At the HSE06 ΔSCF level, a Zn atom (bonded to 1 N at 1.91 Å and 3 O at 1.92 to 2.08 Å; bonded to the added N; 0.5 Å into the amorphous InGaZnO4 from the interface) at an O vacancy with added N (charge +1; 0.3 Å into the amorphous InGaZnO4 from the interface) in a stack of a-SiO2-coated a-InGaZnO4 (remark: atoms' shifts narrowly missed their lab check; one small model of the interface; includes a wider rearrangement of the stack) shows an EB − ⟨EB⟩ for Zn 2p (average taken inside the amorphous InGaZnO4 without the defect) of 0.30 eV.
According to HSE06 ΔSCF on r2SCAN geometries, a Zn atom (neighbours O at 1.95, 1.97 and 1.97 Å; H at 1.70 Å; nearest metal Zn at 2.66 Å; 1.7 Å from the defect) at an O vacancy with one H 2.4 Å away (charge -1; as H on metal; the missing O was bonded to 1 In and 3 Zn; the metals nearest to the vacant site are In at 1.7 Å, Zn at 1.8 Å, Zn at 2.0 Å, Zn at 2.3 Å and In at 3.3 Å) in amorphous In-Zn-O with In:Zn = 1:3 (remark: not checked against measurements; a learned potential made the glass; it may ionize in a larger cell; metals trap two of the electrons, and in HSE06 such forms are almost never as stable as charge +1; without the cell's charged background, about 0.2 eV higher per unit of positive charge) has a Zn 2p BE shift vs. mean Zn BE of the defect-free film of -0.38 eV.
According to r2SCAN ΔSCF, a Zn atom (with a share of the trapped electrons; neighbours O at 2.05, 2.08, 2.18 and 2.42 Å; nearest metal Zn at 2.65 Å; 1.62 Å from the defect) at an O vacancy with one H 2.4 Å away (charge -1; as H on metal; the missing O was bonded to 4 Zn; the metals nearest to the vacant site are Zn at 1.6 Å, Zn at 1.6 Å, Zn at 1.8 Å, Zn at 2.3 Å and Zn at 3.2 Å) in amorphous Ga-Zn oxide (Ga:Zn = 1:5) (remark: not checked against measurements; a learned potential made the glass; the structure isn't a minimum in HSE06; it may ionize in a larger cell; metals trap two of the electrons, and in HSE06 such forms are almost never as stable as charge +1; without the cell's charged background, about 0.2 eV higher per unit of positive charge) has a Zn 2p BE shift vs. mean Zn BE of the defect-free film of -0.17 eV.
At the LAK ΔSCF on r2SCAN geometries level, a Zn atom (neighbours O at 1.96, 1.99 and 2.10 Å; H at 1.57 Å; nearest metal Zn at 2.59 Å; 1.57 Å from the defect) at interstitial H (charge -1; as H on metal; nearest metals Zn at 1.6 Å, Zn at 2.0 Å, Zn at 3.2 Å, Ga at 3.2 Å and Zn at 3.5 Å) in amorphous Ga-Zn oxide (Ga:Zn = 1:1) (remark: not checked against measurements; a learned potential made the glass; usually not the lowest form at this charge; without the cell's charged background, about 0.2 eV higher per unit of positive charge) shows a Zn 2p BE shift vs. mean Zn BE of the defect-free film of -0.13 eV.